Simulation summary

LuScH2O2Se2 (Pm, no. 6)
functional: BEEF-vdW
remark: doubtful: it includes the strain energy of another functional's geometry
mixing energy relative to LuHOSe and ScHOSe in the P21/m structure: 6.121 meV per atom